Calculated properties

| crystal | symmetry | method | bulk modulus B0 [GPa] |
|---|---|---|---|
| Ba₂SnTe₄ | P2₁ | r²SCAN+rVV10 | 23 |